LaCuSb in I4_1md, no. 109 was studied in r²SCAN, where its formation energy equals -0.90 eV/atom.
Within vdW-DF, Zr2RuCo3 in R-3m (remark: doubtful: it includes the strain energy of another functional's geometry) is found to have a formation energy of -0.32 eV/atom.
Pb2HgSnSe4 in R-3m, no. 166 was studied in r2SCAN+rVV10, where its formation energy equals -0.47 eV/atom.
Within PET-OMAD-S (machine-learned potential), Ag2LiRhH6 in Fm-3m, no. 225 is found to have a formation energy of -0.03 eV/atom.